Calculated properties

Task: estimate the HSEsol+SOC result for Rb<sub>2</sub>TeCl<sub>2</sub>Br<sub>4</sub>(101) in I4/m (6.1 Å film).
Answer: theoretical E<sub>gap</sub> 2.88 eV

Q: What does HSE06 give for CsScCdCl<sub>6</sub> in P312?
A: The theoretical E<sub>gap</sub> is 5.19 eV.

Task: estimate the r²SCAN+rVV10 result for PtTaNbTe6 in Cm.
Answer: theoretical E<sub>gap</sub> 0.00 eV

Q: What does HSE06 give for Zr<sub>3</sub>Rh<sub>2</sub>PdAl<sub>3</sub>(10-10) in P-62m (6.2 Å film)?
A: The theoretical E<sub>gap</sub> is 0.00 eV.

Task: estimate the PBEsol result for Co<sub>2</sub>Ni<sub>2</sub>GeSi<sub>3</sub> in Fmm2.
Answer: theoretical E<sub>gap</sub> 0.00 eV

Task: estimate the r2SCAN result for UBi<sub>2</sub>O<sub>6</sub>(11-20) in P-3m1 (5.8 Å film).
Answer: theoretical E<sub>gap</sub> 1.59 eV

Q: What does vdW-DF-cx give for a (311) film of IrSn2 (about 8 Å thick, with Pb for the outermost Sn)?
A: The theoretical E<sub>gap</sub> is 0.00 eV.

Q: What does GW (G0W0@r²SCAN) give for Ba<sub>8</sub>CaSe<sub>3</sub>Te<sub>6</sub> in P31m?
A: The theoretical E<sub>gap</sub> is 2.87 eV.

Task: estimate the r²SCAN+SOC result for NbPd<sub>7</sub>(100) in I4/mmm (3.9 Å film).
Answer: theoretical E<sub>gap</sub> 0.00 eV

Task: estimate the r2SCAN result for PdAu<sub>2</sub>Sn<sub>4</sub>(010) in C2/m (4.2 Å film).
Answer: theoretical E<sub>gap</sub> 0.00 eV

Q: What does HSE06 give for Mn<sub>5</sub>Fe in P1?
A: The theoretical E<sub>gap</sub> is 0.00 eV.

Q: What does HSE06 give for SiSn(001) in I2<sub>1</sub>3 (14.3 Å film, hydrogen-capped)?
A: The theoretical E<sub>gap</sub> is 0.00 eV.